First-principles data

Zr16Au17In15 (space group I-43m, #217) by r2SCAN => cell volume per atom 22.5 A^3/atom
Pd4Se (space group P-421c, #114) by HSE06 => formation energy per atom -0.29 eV/atom
Cs2Pt3 (space group R-3m) by r2SCAN (remark: the magnetic order is undecided) => largest atom-resolved magnetic moment 0.28 μB, magnetization 0.00 T, abs(P(E_F)) 0.00 %, magnetic energy difference ΔE = E_other − E_FM (lowest-energy other order) -0.3 meV per magnetic atom
NaCl-type tin selenide by PBEsol => net magnetic moment μ 0.00 Bohr magnetons per atom
sodium tantalate (space group R-3c, #167), (01-12) slab by r2SCAN => VBM depth below vacuum 5.60 eV
Ag3Al5S9 (space group Cc) by HSE06 => computed smallest direct gap 2.94 eV
CuAu3Be4 (space group R3, #146), neutral missing Cu atom, under copper-rich conditions by r2SCAN => energy of formation 0.94 eV
NaBa2BiTe (space group P4/nmm, #129) by r2SCAN+rVV10 => bulk modulus B 28 GPa
La2Mg2Zn2HfWO12 (space group P2/c), (10-1) surface by r2SCAN => surface energy per unit area 1.23 J m⁻²
Fe4Co3Ir (space group Im-3m, #229) by r2SCAN => net magnetic moment μ 2.37 Bohr magnetons per atom
manganese(II) phosphate (space group P21/c, #14), (100) slab by r2SCAN => surface energy per unit area 0.52 J m⁻²
ε-FeSi (space group P213) by PBEsol => net magnetic moment μ 0.00 Bohr magnetons per atom [expt.: FeSi (phase not stated): saturation moment per atom = 0.1 μB (5 K, disordered alloy, per Fe atom, magnetisation measurements)]
Co3Ge (space group P63/mmc, #194) by r2SCAN => formation energy per atom 0.07 eV/atom
zinc-blende boron phosphide (space group F-43m, #216) by HSE06 with spin-orbit coupling => ΔE_g (smallest vertical gap minus band gap, HSE06 with SOC) 2.35 eV, decrease in the HSE06 bandgap on including SOC 0.02 eV
Mg25Te2S23 (space group Immm, #71), (001) slab by r2SCAN (remark: perhaps lowered by a distortion) => surface energy per unit area 0.52 J m⁻²
V2W2O11 (space group P-1, #2) by DD-r2SCANH with spin-orbit coupling => excess of the smallest direct bandgap over the fundamental bandgap at the DD-r2SCANH level 0.11 eV
Sc12Co6Pb (space group Im-3, #204) by r2SCAN => crystal density 5.02 g/cm3, energy relative to competing phases 37 meV atom⁻¹, E_coh 4.43 eV/atom, Fermi-level density of states 0.38 per eV per atom
Pt4HgSn7 (space group P-43m, #215) by r2SCAN => net magnetic moment μ 0.00 Bohr magnetons per atom
ThUO4 (space group P4/mmm, #123) by r2SCAN => net magnetic moment μ 0.00 Bohr magnetons per atom
VSbO5 (space group Pnma) by r2SCAN+U => shear modulus 43 GPa, elastic modulus 106 GPa
WMn2Pt5 (space group Cmmm, #65) by r2SCAN => bulk modulus B 226 GPa
Sr2V2AsO3 (space group P2/c, #13) by r2SCAN => cell volume per atom 15.4 A^3/atom
Hf3Zr2Nb3N8 (space group Cmme, #67) by r2SCAN => computed energy gap 0.00 eV
SrRu2O6 (space group P-31m, #162) by r2SCAN => cell volume per atom 13.8 A^3/atom